Computed values

1. Bi₂IO₄Tm (P4/mmm, No. 123): r²SCAN+D4 density 8.99 g/cm3, formation energy ΔE_cp relative to the most competing phases -46 meV/atom
2. GeMnO₄Zn (Pnma, No. 62): r²SCAN+U bulk modulus B_0 128 GPa
3. ZrRuAs (P-62m), (10-11) surface: r²SCAN+rVV10 work function 3.94 eV
4. MnO₄₀S₈Ti₇ (P1, No. 1): DFT-HSE06 calculated bandgap energy 3.06 eV
5. LaTe₄Tl (P4/nbm, No. 125), (001) facet: r²SCAN+rVV10 specific surface energy 0.27 J m-2
6. B19 MoIr (Pmma): DFT (LDA) magnetization M 0.00 Bohr magnetons per atom
7. beta-Al₉Mn₃Si: DFT-r2SCAN V/N 14.2 Å³ per atom
8. dizirconium oxide phosphate (Cmce, No. 64): DFT-r2SCAN density 3.73 g/cm3, formation energy ΔE_cp relative to the most competing phases -26 meV/atom, cohesive energy 6.45 eV atom⁻¹
9. BaSb₃Sr (Pnna, No. 52), (110) facet: r²SCAN+rVV10 work function 3.50 eV
10. HgBeTe2 (I-42d): HSEsol calculated direct band gap 1.94 eV, calculated band gap including spin-orbit coupling 1.62 eV, density 7.12 g/cm3, formation energy ΔE_cp relative to the most competing phases 18 meV/atom
11. C₆H₄O₄N₂ (P-1, No. 2): DFT-HSE06 calculated direct band gap 3.67 eV
12. monoclinic zinc tungsten oxide: DFT-HSE06 calculated bandgap energy 4.39 eV
13. LiSr₈ (I4/mmm, No. 139), (310) facet: DFT-r2SCAN (remark: perhaps lowered by a distortion) specific surface energy 0.38 J m-2
14. Al₂GeTe (I-42d, No. 122), (211) facet: r²SCAN+rVV10 specific surface energy 0.85 J m-2
15. SbAsSe3 (Pnma), neutral Se vacancy, Se-rich: HSE06+D3 ΔE_f 1.67 eV
16. B11 AgTi, reaction: uptake_O2: the RPA on a reaction (on r²SCAN's orbitals) exothermicity of O₂ uptake (RPA) 11.07 eV per molecule